First-principles data

Q: What does r2SCAN give for the interstitially C-doped 31° (-5 -3 4)/(-3 2 1) asymmetric GB in theta-phase CuAl2 (number 86 of 95 candidate sites, most stable first, ranked by a machine-learned force field, solute areal density 0.91 nm⁻²)?
A: The shortest C–Al interatomic distance is 1.97 Å and the Voronoi polyhedron volume of the C impurity is 9.0 Å^3.